With DFT-PBEsol, we obtain for Ga2B6N5P3 in P3m1 a volume of 9 Å³ per atom. Calculations on half-Heusler TiCoAs in F-43m (at 12 GPa) with DFT (LDA) yield a volume of 13 Å³ per atom.